Within r2SCAN, RbB2AsO6 (R-3) is found to have a net magnetization of 0.0 μB per atom.
KBaCeSbO6 (F-43m) was studied in r2SCAN, where its net magnetization equals 0.0 μB per atom.
Mg3Hf2N4 (R-3m) was studied in PBEsol, where its net magnetization equals 0.0 μB per atom.
Within PBEsol, NbC8 (P6/mmm) (remark: the magnetic order is undecided) is found to have a net magnetization of 0.0 μB per atom.
Zr2TiO6 (P21/c) was studied in r2SCAN, where its net magnetization equals 0.0 μB per atom.
Within r2SCAN, NaPb2ReO6 (Pa-3) is found to have a net magnetization of 0.0 μB per atom.
rutile-type VF2 was studied in r2SCAN, where its net magnetization equals 0.0 μB per atom.
Within HSE06, Sc(C2H3O2)(OCN)F (P1) is found to have a net magnetization of 0.0 μB per atom.
Sn3Ge (C2) was studied in r2SCAN, where its net magnetization equals 0.0 μB per atom.
NaMgN (R3m) was studied in r2SCAN+rVV10, where its net magnetization equals 0.0 μB per atom.
Within r2SCAN, Tl2TeS (Fmmm) is found to have a net magnetization of 0.0 μB per atom.
Within r2SCAN+rVV10, Fe2Se3S (Pmn21) is found to have a net magnetization of 0.0 μB per atom.
Au6SnGe3Si6P12 (R3m) was studied in r2SCAN, where its net magnetization equals 0.0 μB per atom.
Within r2SCAN+rVV10, SnSb4 (R-3m) is found to have a net magnetization of 0.0 μB per atom.
Within r2SCAN, Fe3Ir (Fm-3m) is found to have a net magnetization of 2.4 μB per atom.
NOF3 (P63mc) was studied in r2SCAN+rVV10, where its net magnetization equals 0.0 μB per atom.
YMg3Hf12C4N12 (Fmm2) was studied in r2SCAN, where its net magnetization equals 0.0 μB per atom.
Within HSE06, Tl2PdSe2 (Pm-3m) is found to have a net magnetization of 0.0 μB per atom.
Within HSE06+D3, galena (PbS) (Fm-3m) is found to have a net magnetization of 0.0 μB per atom.
Within r2SCAN+U, Ca2AgNi2(AsO4)3 (P21/c) is found to have a net magnetization of 0.0 μB per atom.
Within HSEsol, BeSiO3 (Aem2) is found to have a net magnetization of 0.0 μB per atom.
CsZnP (Cmce) was studied in r2SCAN+rVV10, where its net magnetization equals 0.0 μB per atom.
B1 BaPo was studied in PBEsol, where its net magnetization equals 0.0 μB per atom.
Within r2SCAN+rVV10, Ge2OF5 (C2) is found to have a net magnetization of 0.0 μB per atom.
Sc3AlB (Pm-3m) was studied in r2SCAN, where its net magnetization equals 0.0 μB per atom.
Within r2SCAN, Mg5Al16O3 (I4/mmm) is found to have a net magnetization of 0.0 μB per atom.
Within r2SCAN, half-Heusler TaFeSb is found to have a net magnetization of 0.0 μB per atom.
Bi3ScS6 (R-3) was studied in r2SCAN+rVV10, where its net magnetization equals 0.0 μB per atom.
Within r2SCAN, Ba2IrH5 (I4mm) is found to have a net magnetization of 0.0 μB per atom.
Within r2SCAN+U, Mg7VO8 (Fm-3m) is found to have a net magnetization of 0.0 μB per atom.
ZrRhAs (F-43m) was studied in r2SCAN, where its net magnetization equals 0.0 μB per atom.
Within r2SCAN+U, MgGaCrO4 (P4122) is found to have a net magnetization of 0.0 μB per atom.